We ran r²SCAN on KYBeF6 (space group P21/m, No. 11) and found that its electron DOS mass mde is 0.81 m0, its Nc at room temperature is 1.8e+19 cm⁻³, its energy separation between the two lowest conduction bands is 0.38 eV, its hole effective mass mh* is 9.0 m0, its hole density-of-states effective mass is 7.4 m0 and its effective density of states in the valence band at room temperature is 5e+20 cm⁻³.
When Fr3Sb2Cl9 (space group P-3m1, No. 164) is calculated with r²SCAN+rVV10, the electron DOS mass mde is 2.7 m0, the Nc at room temperature is 1.1e+20 cm⁻³, the energy separation between the two lowest conduction bands is 0.00 eV, the hole effective mass mh* is 0.92 m0, the hole density-of-states effective mass is 1.0 m0 and the effective density of states in the valence band at room temperature is 2.6e+19 cm⁻³.
When Ag2SiF7 (space group C2/c) is calculated with r²SCAN+rVV10, the electron DOS mass mde is 6.2 m0, the Nc at room temperature is 3.8e+20 cm⁻³, the gap to the next-higher conduction band in the same spin channel is 0.00 eV, the hole effective mass mh* is 5.6 m0, the hole density-of-states effective mass is 8.6 m0 and the effective density of states in the valence band at room temperature is 6.3e+20 cm⁻³.
When tetragonal CsAuI3 perovskite (space group I4/mmm) is calculated with r²SCAN+rVV10, the electron DOS mass mde is 1.3 m0, the Nc at room temperature is 3.7e+19 cm⁻³, the energy separation between the two lowest conduction bands is 1.86 eV, the hole effective mass mh* is 0.20 m0, the hole density-of-states effective mass is 0.92 m0 and the effective density of states in the valence band at room temperature is 2.2e+19 cm⁻³.
When Ca8As5I (space group I-4, No. 82) is calculated with r²SCAN+rVV10, the electron DOS mass mde is 6.1 m0, the Nc at room temperature is 3.8e+20 cm⁻³, the energy separation between the two lowest conduction bands is 0.01 eV, the hole effective mass mh* is 0.67 m0, the hole density-of-states effective mass is 1.0 m0 and the effective density of states in the valence band at room temperature is 2.6e+19 cm⁻³.
When Tl2Ni(H2P2O7)2·2H2O (space group P-1) is calculated with r²SCAN+U+rVV10, the electron DOS mass mde is 2.5 m0, the Nc at room temperature is 9.7e+19 cm⁻³, the gap to the next-higher conduction band in the same spin channel is 0.01 eV, the exchange splitting between the conduction band minima of the two spin channels is 0.35 eV, the hole effective mass mh* is 4.2 m0 and the hole density-of-states effective mass is 2.6 m0.
When Ag3CrO4Cl (space group P4/nmm, No. 129) is calculated with r²SCAN, the electron DOS mass mde is 2.3 m0, the Nc at room temperature is 8.9e+19 cm⁻³, the energy separation between the two lowest conduction bands is 0.05 eV, the hole effective mass mh* is 1.5 m0, the hole density-of-states effective mass is 4.5 m0 and the effective density of states in the valence band at room temperature is 2.4e+20 cm⁻³.
We ran r²SCAN on AgF3 (space group Pnma, No. 62) and found that its electron DOS mass mde is 4.5 m0, its Nc at room temperature is 2.4e+20 cm⁻³, its gap to the next-higher conduction band in the same spin channel is 0.00 eV, its hole effective mass mh* is 0.60 m0, its hole density-of-states effective mass is 3.5 m0 and its effective density of states in the valence band at room temperature is 1.7e+20 cm⁻³.
When BaWF7 (space group P21/c) is calculated with r²SCAN+U, the electron DOS mass mde is 24 m0, the Nc at room temperature is 2.9e+21 cm⁻³, the gap to the next-higher conduction band in the same spin channel is 0.00 eV, the exchange splitting between the conduction band minima of the two spin channels is 0.48 eV, the hole density-of-states effective mass is 16 m0 and the effective density of states in the valence band at room temperature is 1.6e+21 cm⁻³.
We ran r²SCAN on Tl4Cd3F10 (space group I4/mmm, No. 139) and found that its electron DOS mass mde is 2.0 m0, its Nc at room temperature is 6.9e+19 cm⁻³, its energy separation between the two lowest conduction bands is 0.06 eV, its hole effective mass mh* is 2.8 m0, its hole density-of-states effective mass is 5.6 m0 and its effective density of states in the valence band at room temperature is 3.3e+20 cm⁻³.
When Li4RhF7 (space group F-43m, No. 216) is calculated with r²SCAN, the electron DOS mass mde is 3.6 m0, the Nc at room temperature is 1.7e+20 cm⁻³, the energy separation between the two lowest conduction bands is 0.41 eV, the hole effective mass mh* is 15 m0, the hole density-of-states effective mass is 35 m0 and the effective density of states in the valence band at room temperature is 5.1e+21 cm⁻³.
When Li2WBr6 (space group R-3, No. 148) is calculated with r²SCAN+U+rVV10, the electron DOS mass mde is 0.99 m0, the Nc at room temperature is 2.5e+19 cm⁻³, the gap to the next-higher conduction band in the same spin channel is 2.58 eV, the exchange splitting between the conduction band minima of the two spin channels is 1.18 eV, the hole effective mass mh* is 2.1 m0 and the hole density-of-states effective mass is 3.8 m0.
When GaAs3O9 (space group Cc, No. 9) is calculated with r²SCAN, the electron DOS mass mde is 0.48 m0, the Nc at room temperature is 8.4e+18 cm⁻³, the energy separation between the two lowest conduction bands is 1.67 eV, the hole effective mass mh* is 5.4 m0, the hole density-of-states effective mass is 6.4 m0 and the effective density of states in the valence band at room temperature is 4.1e+20 cm⁻³.
When Fe2O(CO3)2 (space group P321, No. 150) is calculated with r²SCAN+U, the electron DOS mass mde is 28 m0, the Nc at room temperature is 3.7e+21 cm⁻³, the gap to the next-higher conduction band in the same spin channel is 0.00 eV, the hole effective mass mh* is 8.3 m0, the hole density-of-states effective mass is 9.0 m0 and the effective density of states in the valence band at room temperature is 6.8e+20 cm⁻³.
We ran r²SCAN+U on V4O7F5 (space group P1, No. 1) and found that its electron DOS mass mde is 6.3 m0, its Nc at room temperature is 4e+20 cm⁻³, its gap to the next-higher conduction band in the same spin channel is 0.05 eV, its hole density-of-states effective mass is 25 m0, its effective density of states in the valence band at room temperature is 3.1e+21 cm⁻³ and its separation of the two highest valence bands in the VBM spin channel is 1.01 eV.
We ran r²SCAN+U on 2H-AgFeO2 (space group P63/mmc) and found that its electron DOS mass mde is 1.3 m0, its Nc at room temperature is 3.5e+19 cm⁻³, its gap to the next-higher conduction band in the same spin channel is 0.01 eV, its hole effective mass mh* is 4.1 m0, its hole density-of-states effective mass is 11 m0 and its effective density of states in the valence band at room temperature is 9.6e+20 cm⁻³.